compound & space group & case & method & remark & result \\
\hline
HfZrO4 & Pc & Rh on Hf's site, net spin 1 μB at charge 0 and 0 μB at charge -1 & DD-r2SCAN + one-dimensional multiphonon theory with HSE06 coupling & the host also self-traps holes; from an extrapolated curve; other routes probably dominate; depends on where the coupling is taken; such values missed their lab check badly, and real capture can be far faster & σ$_p$(T = 300 K) for direct multiphonon capture of a hole at a defect of charge -1 1.7e-19 cm² \\
hydrogen-terminated Ge(001)-2×1 surface & - & reaction Ga(CH3)3(g) + H* → Ga(CH3)2* + CH4(g) (exchange with a surface group; the two bonds swap partners) at a surface Sn atom next to Ge, periodic surface cell, 2.56 nm² & transition-state theory on rev-vdW-DF2//r2SCAN+rVV10 & not checked against measurements & log rate (base 10, s⁻¹ per free site) with the gas at 1 Torr as the initial state, at 300 °C -2.5; log rate (base 10, s⁻¹ per free site) with the gas at 1 Torr as the initial state, at 400 °C -2.0; log rate (base 10, s⁻¹ per free site) with the gas at 1 Torr as the initial state, at 500 °C -1.7; log10 of the surface reaction rate constant in s⁻¹, starting from the adsorbed state, at 300 °C 6.4; log10 of the surface reaction rate constant in s⁻¹, starting from the adsorbed state, at 400 °C 7.3; log10 of the surface reaction rate constant in s⁻¹, starting from the adsorbed state, at 500 °C 7.9 \\
isolated Zr adatom on Ag(111) at an A step (square microfacet) & - & - & r2SCAN+rVV10 & this method missed its lab check on metal adatoms; functionals disagree on its spin; one such structure, met by chance & adsorption energy from the isolated gas-phase atom, surface-incorporated or rearranged configuration -4.605 eV \\
BSG dielectric containing four boron atoms per 15 silicon atoms (represented by Si$_{30}$B$_8$O$_{72}$) & - & reaction Si-O + HCl → Si-Cl + H-O of one molecule with one Si-O bond, single 1.62 Å bond picked for low TS energy, attacked Si 4-fold coordinated by O, leaving O 2-fold coordinated by Si, bond angle at that O 127° & r2SCAN on r2SCAN+rVV10 geometries & barely checked against measurements; the glass is a bond-switching model; probably about 0.2 eV too low, to judge by coupled cluster on molecules & energy of the activated complex relative to the free gas and the bare glass 1.06 eV; transition-state energy above the molecule's lowest state beside the bond 1.27 eV \\
Hf & P6$_3$/mmc & point defect $\mathrm{Re_{Hf}}$ & optB86b-vdW on r2SCAN geometries & not checked against measurements & dissolution energy of Re, referenced to bulk Re 0.79 eV \\
a-Ga-Zn-O (cation ratio Ga:Zn = 1:1) & - & O atom (bonded to 2 Ga and 1 Zn; 3.10 Å from the defect) at an O vacancy (charge +2; the missing O was bonded to 2 Ga and 1 Zn; nearest metals Ga at 2.7 Å, Ga at 3.2 Å, Ga at 3.3 Å, Zn at 3.4 Å and Ga at 3.5 Å) & LAK on r2SCAN geometries & such values missed their lab check; a learned potential made the glass; includes a lasting rearrangement of the glass & ¹⁷O quadrupole coupling C_Q (eQV_zz/h) 5.19 MHz \\
reaction Rh(hfac)(CO)2* → Rh(CO)2* + hfac* on Rh(211) precovered with 4.5 Si per nm² & - & 1.78 nm² cell, hfac: hexafluoroacetylacetonate & r2SCAN+rVV10//rev-vdW-DF2 & the same calculation in rev-vdW-DF2 missed its lab check on clean surfaces' barriers; DFT didn't follow the whole path; the slab's lower magnetic state isn't used & activation barrier relative to the adsorbed reactant 0.54 eV; transition-state level on the energy profile, with the gas-phase reactant as zero -3.79 eV \\
HfF$_4$ (100) & - & ligand transfer F* + BCl3 → Cl* + BFCl2, which hands Cl to a top Hf atom (originally bonded to 6 F; already with 2 Cl in place of as many F), 1.52 nm^2 surface supercell & r2SCAN+rVV10 & - & zero-point vibrational energy correction to the adsorption energy before reaction 0.01 eV \\
(OH + H)/GaAs(110) (one Ga-OH bond per top Ga, one As-H bond per top As) & - & C atom (in C3H9Si; bonded to 3 H and Si; one of 3 alike) of the adsorbed product of the step O-H* + SiMe3(NMe2) → O-SiMe3* + HNMe2, surface concentration Γ = 0.74 nm⁻² & r2SCAN ΔSCF on r2SCAN+rVV10 geometries & not checked against measurements; the surface is metastable, as it has a lower form; the product may have lower forms & initial-state contribution to the C 1s core-level shift relative to C bonded to 3 H and Si in gas-phase SiMe3(NMe2) 0.12 eV \\
4H-SiC (P63mc) with S on 2.78% of the Si sites (1.3×10²¹ cm⁻³) & - & periodic array of neutral dopants, site beside 4 C (hexagonal), at the undoped r2SCAN lattice, lowest competing form, moved to the site beside 4 C (quasi-cubic), site symmetry m & r2SCAN & not checked against measurements & energy relative to the preferred form with site symmetry m 0.02 eV; mean radius R$_1$ of the first coordination shell of S 1.986 Å; smallest first-neighbour distance around sulfur 1.805 Å; maximum S–ligand bond length 2.517 Å; off-centre displacement of sulfur 0.21 Å \\
SiH$_2$I$_2$ adsorbed on Si-terminated tetragonal WSi$_2$(112) precovered with 9.6 CO per nm² & - & cell cross-section 1.24 nm^2 & rev-vdW-DF2 & the surface itself rearranges; the layer rearranges into a lower form than its reference; an adsorbed state may be short-lived; the layer has a lower arrangement that the search missed; the search may have missed a lower arrangement of the layer; may include a further rebuilding of the surface; the layer is metastable & total net Bader charge summed over the adsorbate atoms 0.22 e; work-function difference between the surface with and without the adsorbate -0.68 eV; highest harmonic vibrational frequency of the adsorbate 2231 1/cm \\
CH$_2$CC(O)O* → CHCC(O)O* + H* on Ir(100) & - & - & optB88-vdW//rev-vdW-DF2 & not checked against measurements & ΔE$_r$ (each adsorbed species calculated separately) -0.11 eV \\
transition state of the gas-phase protolysis Pt(CH3)3Cp + HCOOH → Pt(HCOO)(CH3)3 + CpH & - & singlet reaction channel & ωB97X-D3(BJ) & - & incipient H–C bond distance 1.41 Å; Mayer bond order of the forming H-C bond 0.48 \\
perovskite SrTiO$_3$ with 4 Sr replaced by Ca and 4 Ti by Hf in a supercell of 8 formula units & - & one SQS supercell relaxed to zero stress, P1 symmetry & r2SCAN+rVV10 & not checked against measurements & ECN of Ca 7.5; maximum atomic displacement of Ca relative to its ideal position 0.28 Å; average distance from Ti to its bonded neighbors 1.953 Å; minimum Ti bond distance d$_{min}$ 1.845 Å; ECN of Ti 5.6; maximum atomic displacement of Ti relative to its ideal position 0.15 Å \\
Si at the bcc W Σ19 (116)[1-10] symmetric tilt boundary & - & one segregated atom for every 0.62 nm² of boundary & r2SCAN & not checked against measurements & solute energy at the fracture surface, left in place after cleavage, relative to substitutional solution in bulk W (negative = segregates) -2.67 eV \\
CH$_3$CH$_2$I* dissociation to CH$_2$CH$_2$I* + H* on PF$_3$/Mo(110) with 3.6 PF$_3$ species/nm² & - & cell cross-section 1.12 nm^2 & rev-vdW-DF2 & this method missed its lab check on clean surfaces' barriers; any barrier to entering the layer is left out; the saddle is mainly another motion than the bond's breaking; further bonds break past the saddle & transition-state level on the energy profile, with the gas-phase reactant as zero -1.50 eV \\
initially bare cubic TaN(100), then modified (N replaced by O: 2.6 per nm²) & - & recoil ejection of O from the surface, O recoil perpendicular to and away from the surface, outermost site, 1 O–Ta surface bond, cell area 0.77 nm², 0 K & PBEsol on r2SCAN geometries & not checked against measurements & unrelaxed binding energy of O (cost of removal as a neutral atom, all atoms fixed) 9.19 eV \\
ZrSi2 & Cmcm & free-standing 0.59 nm diameter [001] nanowire, 6 atoms per repeat, as Zr2Si4 & RPBE on rescaled r2SCAN geometries & not checked against measurements & excess energy with respect to bulk at 0 K 1.002 eV atom⁻¹; energy relative to bulk, normalised to the nominal surface area (T = 0 K) 1.40 J/m2 \\
amorphous GeS2 & - & reaction S-S + NH3 → S-NH2 + H-S of one molecule with one S-S bond, at one 2.06 Å bond picked as typical, with the attacked S bonded to 2 S, and the leaving S to 1 S and 1 Ge at an angle of 96° to the bond, before the molecule comes & r2SCAN+rVV10 & a learned potential made the glass & Bader effective charge of the S being attacked 0.02 e; Bader charge on the leaving S atom -0.35 e \\
zinc blende SiGe & - & point defect $\mathrm{Ir_{Si}}$, an ordered alloy, charge 0, spin 1/2, about C3v symmetry, nucleus: Si with 4 Ge at 2.40 Å, 7.78 Å from the atom with the most spin, mean of 3 alike & HSE06 & - & Voronoi atomic spin population ρ 0.010 electrons; s-orbital spin population in the atom's PAW sphere 0.001 electrons; spin-up minus spin-down p occupation in the atom's PAW sphere 0.004 electrons \\
a-Ga-Zn-O (cation ratio Ga:Zn = 5:1) & - & O atom (bonded to 3 Ga and 1 Zn; 3.63 Å from the defect) at an O vacancy (charge 0; the missing O was bonded to 3 Ga; nearest metals Ga at 1.5 Å, Ga at 1.6 Å, Ga at 2.2 Å, Ga at 3.1 Å and Zn at 3.5 Å) & HSE06 on r2SCAN geometries & such values missed their lab check; a learned potential made the glass & ¹⁷O quadrupole coupling C_Q (eQV_zz/h) -1.85 MHz \\
wurtzite ZnO & P63mc & Pt on Zn's site, net spin 2 μB at charge +2 and 1 μB at charge +1 & DD-r2SCAN + one-dimensional multiphonon theory with HSE06 coupling & the spin is unsure; the carrier changes its orbital on the way; such values missed their lab check badly, and real capture can be far faster & σ$_p$(T = 300 K) for direct multiphonon capture of a hole at a defect of charge +1 1.4e-17 cm² \\
As vacancy near the interface of pseudomorphic In$_{0.5}$Ga$_{0.5}$P on GaAs(001) & - & 2.1 Å into the GaAs from interface 1, at a site bonded to 4 Ga, Fermi level at the VBM of GaAs, against grey As & HSE06 & one site in one model; the defect moves or rebonds away from this site; not converged with the cell's size; not checked against measurements & defect formation energy in charge state -3 6.54 eV \\
phosphorus-substituted AlN in the wurtzite structure at an anion-site concentration of 4.17% & - & stress-free conditions, Al$_{48}$P$_2$N$_{46}$ computational cell, 48 formula units reversing polarization by the lowest-barrier unconstrained path located & r2SCAN+rVV10 & - & transition-state cell volume normalised by the number of cation sites 21.77 Å³; c/a at the transition state 1.610; calculated band gap E$_g$ (at the transition state) 3.86 eV \\